Computed values

Compound  Symmetry  Functional  ΔHf [eV atom⁻¹]
Hg2Mg4S3Te3  No. 1  PBEsol+D3  -0.84
CN2Ti4  No. 119  SOGGA  -1.45
Au2GeMgSr  No. 44  DFT (PBEsol)  -0.58
Cs2Pd2RbS4Tl  No. 8  r2SCAN meta-GGA  -0.92
C3Hf2Mo2N  No. 47  PET-OMAD-S (machine-learned potential)  -0.64
Cd3HgSe2STe  Cm  DFT-LDA  -0.40
Sb3AlN3P  P3m1  HSE06 hybrid DFT  0.55
Al2C4Ta3Ti3  No. 164  optB86b-vdW  -0.74
Li2SSe2Si  No. 44  HSE06 hybrid DFT  -0.98
NbTa2W3  No. 65  HSE06 hybrid DFT  -0.05
GePd4Si  No. 74  r²SCAN+SOC  -0.54
GaPSSe3  P1  HSE06 hybrid DFT  -0.39